Cd6S5Se (P3m1, #156), +0.8% equibiaxial strain in (10-10) by GLLB-SC => electron effective mass m* 0.16 m0
orthorhombic tridymite (SiO2) (C2221) by PBE+D4 => electron effective mass m* 3.56 m0; vs observed: SiO2 (amorphous): electron mass = 0.5 m_e (film, tunnelling effective mass, thermally grown thin oxide, Fowler-Nordheim tunnelling)
GeSiO4 (P-3m1) by r2SCAN => electron effective mass m* 0.50 m0
GeSi15 (P3m1, #156), applied [0001]–[11-20] shear of +1.2% by GFN1-xTB (tight binding) (remark: doubtful: the gap is so narrow that the bands may be inverted) => electron effective mass m* 0.32 m0
GaAlSe3 (Cm, #8) by PBEsol => electron effective mass m* 0.17 m0
Na2TaNbO6 (R-3) by LDA (remark: doubtful) => electron effective mass m* 0.46 m0
K3SI (R3) by WC => electron effective mass m* 0.38 m0
YNbO4 (P-4m2, #115) by r2SCAN (remark: doubtful) => electron effective mass m* 0.68 m0